Calculated properties

[r2SCAN+rVV10] Pb29O50 (C2/m): heat of formation = -1.0 eV atom⁻¹
[r2SCAN meta-GGA] LiLa2AsO6 (C2/m): calculated VBM–CBM gap = 4.4 eV
[r2SCAN meta-GGA] TlCaI3 (R3c): high-frequency dielectric constant ε∞ (r2SCAN) = 4.05
[r2SCAN meta-GGA] manganese iron sulfide (MnFeS2) (I-42d): largest atom-resolved magnetic moment = 4.07 μ_B, volume magnetization μ0M = 0.15 T, E(lowest non-FM order) − E(FM) = -243 meV per magnetic atom